Computed values

crystal	system	method	remark	result
fluorinated wurtzite ZnO(101̄0) with 11.9 F per nm²	C atom (in C2H6In; bonded to 3 H and In; C-In 2.15 Å) of reacted InMe3 (split into C2H6In (on F and O) and CH3 (on Zn)), coverage 0.75 per nm²	PBEsol ΔSCF on r2SCAN+rVV10 geometries	not checked against measurements; the surface is metastable, as it has a lower form; other products may be lower	C 1s binding energy shift with respect to C bound to 3 H and one In in gaseous trimethylindium 0.58 eV
Si₀.₅Ge₀.₅(100) with OH and H coadsorbed at the Si and Ge sites, respectively, of every dimer, on alternate sides of the row	C atom (in CH3; bonded to 3 H, and to Si of the surface) of reacted AlMe3 (split into C2H7AlO (with OH from the slab, with no bond to the surface) and CH3 (on Si)), coverage 0.82 per nm²	r2SCAN ΔSCF on r2SCAN+rVV10 geometries	not checked against measurements; one random arrangement of the alloy; other products may be lower	C 1s core-level shift with respect to C bound to 3 H and Al in gaseous TMA -0.91 eV; C 1s XPS binding energy shift due to initial-state effects, relative to C attached to 3 H and Al in trimethylaluminum (TMA) vapor 1.07 eV; final-state (screening) contribution to the C 1s core-level shift relative to C bonded to 3 H and Al in gaseous AlMe3 -1.98 eV
bare Mo(110)	C atom (bonded to 3 H and N; one of 8 alike) of intact adsorbed Ti(NMe2)4, coverage 0.89 per nm²	r2SCAN ΔSCF on r2SCAN+rVV10 geometries	not checked against measurements; the hole is probably overscreened in this small cell; a charge-transfer final state, so the main line may lie higher	core-level C 1s binding-energy shift (relative to C bonded to 3 H and N in gaseous Ti(NMe2)4, a mean over 8 such atoms, after adding the adsorbate-free surface's work function) 0.09 eV; final-state (screening) part of the C 1s shift (relative to C bonded to 3 H and N in gaseous Ti(NMe2)4, a mean over 8 such atoms, after adding the adsorbate-free surface's work function) -1.60 eV
hydroxylated m-HfO₂(1̄11) with terminal and bridging OH coverages of 2.3 and 2.3 nm⁻²	C atom (bonded to N and 3 C; one of 2 alike) of intact adsorbed W(NtBu)2(NMe2)2, coverage 0.57 per nm²	r2SCAN ΔSCF on r2SCAN+rVV10 geometries	not checked against measurements; at best metastable, as a reacted form is lower	core-level C 1s binding-energy shift (relative to C bonded to N and 3 C in gaseous W(NtBu)2(NMe2)2) 0.10 eV; initial-state part of the C 1s shift (relative to C bonded to N and 3 C in gaseous W(NtBu)2(NMe2)2) 0.88 eV; final-state (screening) part of the C 1s shift (relative to C bonded to N and 3 C in gaseous W(NtBu)2(NMe2)2) -0.78 eV
hydroxylated (0001) surface of α-Al₂O₃ with a bridging OH density of 15.3 nm⁻²	C atom (in a molecule with no bond to the surface; bonded to 2 H and 2 C; one of 2 alike) of intact adsorbed (benzene)(1,3-cyclohexadiene)ruthenium, coverage 0.73 per nm²	HSE06 ΔSCF on r2SCAN+rVV10 geometries	not checked against measurements	core-level C 1s binding-energy shift (relative to C bonded to 2 H and 2 C in gaseous Ru(C6H6)(chd)) -0.71 eV
bare Ir(111) slab	C atom (in C2H5N; bonded to 2 H and N, and to Ir of the surface) of the adsorbed product of the step NMe2* → MeN=CH2* + H* (earlier: NMe2 is adsorbed alone), coverage 0.98 per nm²	r2SCAN ΔSCF on r2SCAN+rVV10 geometries	not checked against measurements; the product may have lower forms	core-level C 1s binding-energy shift (relative to C bonded to 3 H and N in gaseous HNMe2, after adding the adsorbate-free surface's work function) -1.85 eV; initial-state part of the C 1s shift (relative to C bonded to 3 H and N in gaseous HNMe2, after adding the adsorbate-free surface's work function) 1.81 eV; final-state (screening) part of the C 1s shift (relative to C bonded to 3 H and N in gaseous HNMe2, after adding the adsorbate-free surface's work function) -3.66 eV
α-cristobalite SiO2(101) with 4.9 single silanols per nm²	C atom (in C4H13N2O3Si; bonded to 3 H and N; one of 4 alike) of the adsorbed product of the step O-SiH(NMe2)2* + O3 → O-Si(NMe2)2(OOOH)* (earlier: SiH(NMe2)3 binds at O-H and loses NMe2 as HNMe2), coverage 0.61 per nm²	HSE06 ΔSCF on r2SCAN+rVV10 geometries	not checked against measurements; the product may have lower forms	C 1s binding energy shift with respect to C bound to 3 H and one N in gaseous tris(dimethylamino)silane 0.06 eV
bare β-Si3N4(0001)	C atom (bonded to 3 C) of intact adsorbed Pt(MeCp)Me3, coverage 0.67 per nm²	PBEsol ΔSCF on r2SCAN+rVV10 geometries	not checked against measurements; the surface is metastable, as it has a lower form; partly dissociated, with a bond stretched by over 18%; at best metastable, as a reacted form is lower	core-level C 1s binding-energy shift (relative to C bonded to 3 C and Pt in gaseous Pt(MeCp)Me3) 0.01 eV
bare W(110) slab	C atom (in C6H14N; bonded to 3 H and C; one of 4 alike) of the adsorbed product of the step SiH3(NiPr2) → SiH3* + NiPr2*, coverage 0.88 per nm²	RPBE ΔSCF on r2SCAN+rVV10 geometries	not checked against measurements; the product may have lower forms	work-function-corrected C 1s BE shift (adsorbate-free surface Φ added) relative to C bonded to 3 H and C in gas-phase SiH₃(NiPr₂) -1.03 eV
4H-SiC	C-on-Si antisite defect next to a S-for-C substitution, 4H polytype, charge 0, on the C site with 4 Si at 1.88 to 1.90 Å and the Si site with 4 C at 1.88 to 1.89 Å, atom: C with 3 C at 1.62 Å, part of the defect	PBEsol ΔSCF on r2SCAN geometries	such values missed their lab check	C 1s core-level binding energy shift relative to the average over C sites in the perfect crystal 1.24 eV
bare Rh(111) slab	C atom (bonded to H and 2 C, and to Rh of the surface; one of 3 alike) of intact adsorbed Ru(EtCp)2, coverage 1.01 per nm²	r2SCAN ΔSCF on r2SCAN+rVV10 geometries	not checked against measurements; partly dissociated, with a bond stretched by over 18%	core-level C 1s binding-energy shift (relative to C bonded to H, 2 C and Ru in gaseous Ru(EtCp)2, a mean over 3 such atoms, after adding the adsorbate-free surface's work function) -0.53 eV; initial-state part of the C 1s shift (relative to C bonded to H, 2 C and Ru in gaseous Ru(EtCp)2, a mean over 3 such atoms, after adding the adsorbate-free surface's work function) 1.87 eV; final-state (screening) part of the C 1s shift (relative to C bonded to H, 2 C and Ru in gaseous Ru(EtCp)2, a mean over 3 such atoms, after adding the adsorbate-free surface's work function) -2.40 eV
OH-terminated bixbyite In₂O₃(111) with a bridging OH density of 3.4 nm⁻²	C atom (in C2H6In; bonded to 3 H and In; C-In 2.14 Å) of the adsorbed product of the step O-H* + InMe3 → O-InMe2* + CH4, coverage 0.56 per nm²	HSE06 ΔSCF on r2SCAN+rVV10 geometries	not checked against measurements; the product may have lower forms	C 1s binding energy shift with respect to C bound to 3 H and one In in gaseous trimethylindium -1.45 eV